According to SevenNet-0 (machine-learned potential), La2HfZrN2O4 [C2] has a formation energy of -2.82 eV per atom.

At the PBEsol level, Ag3RbSe2 [No. 164] shows an elastic Debye temperature of 133.3 K.

According to PBEsol, Au2CdPd [No. 22] has a volume of 16.7 Å³ per atom.

At the rVV10 level, AgHS [No. 39] ((100) biaxial strain, ε∥ = +1.5%, ε⊥ = 0) shows a calculated band gap of 1.65 eV.

At the rev-vdW-DF2 level, InMgBr2Cl [No. 123] (remark: doubtful: the cell and its end members may not have kept one structure) shows an energy of mixing from MgInCl3 and MgInBr3 in the Pm-3m structure of -4.186 meV/atom.

According to PBEsol, Ga5As2Sb3 [No. 160] (remark: without LO-TO splitting) has a highest zone-center phonon of 251 cm⁻¹.

According to PBEsol, AlGaAsSb [No. 156] ((0001) plane strained biaxially by -3.6%) (remark: doubtful: the gap is so narrow that the bands may be crossed or inverted) has a calculated smallest direct gap of 0.351 eV.

At the HSE06 level, KPt2As2 [I4/mmm] shows a density of states within about 0.2 eV of the Fermi level of 0.340 states/eV per atom.

According to PBEsol+D3, Sr2SiF8 [No. 12] has a volume of 13.9 Å³ per atom.

According to r2SCAN, Nb2PbO6 [No. 12] (remark: doubtful) has a hole mass (harmonic mean over directions) of 0.746 m_e.

According to LDA, Sn2CaSe3 [No. 164] (remark: doubtful: the gap is so narrow that the bands may be inverted) has a hole mass (harmonic mean over directions) of 0.148 m_e.

At the r2SCAN level, Ti3SbGa2N2 [P3m1] shows a lowest optical phonon at the zone centre (negative if imaginary) of -51.92 cm⁻¹.

According to BLYP, ZnMg3O4 [No. 6] has a volume of 12.7 Å³ per atom.

At the HSEsol+SOC level, Sn8RhRu3 [No. 89] ((100) plane strained biaxially by -1%) shows a calculated band gap of 0.00 eV.

At the r2SCAN+rVV10 level, Bi2Sb2S3Te3 [No. 166] (remark: doubtful: it includes the strain energy of another functional's geometry) shows a formation energy of -0.29 eV per atom.

According to r2SCAN, Ga2SrPo4 [No. 97] has a formation energy of -0.66 eV per atom.

According to PET-OMat-S (machine-learned potential), Al3Ni2Pt2Co4Si [No. 42] has a bulk modulus of 143 GPa.

At the HSE06 level, TiCrSi3C5 [No. 156] ((0001) plane strained biaxially by +1%) shows a volume of 11.2 Å³ per atom.

At the PBEsol level, AlB2P2As [I-4m2] (+1.5% biaxial strain in the (100) plane) shows a calculated band gap of 0.33 eV.

According to LDA, Cu2GaAl2 [P-3m1] has a density of states within about 0.2 eV of the Fermi level of 0.285 states/eV per atom.

According to PBEsol, CoHfP [No. 187] has a lowest optical phonon at the zone centre (negative if imaginary) of 97.36 cm⁻¹.

At the LDA level, HfZrPtS6 [P3m1] (+1.5% biaxial strain in the (0001) plane) shows an energy relative to the unstrained cell of 5.275 meV/atom and a mean in-plane stress, positive in tension of 2.835 GPa.

At the PBEsol level, MgIn3O [Pm-3m] (on the lattice of MgY3O) (remark: without LO-TO splitting) shows a highest zone-center phonon of 143 cm⁻¹.

At the LDA level, TiZnF6 [No. 12] shows a calculated smallest direct gap of 4.125 eV.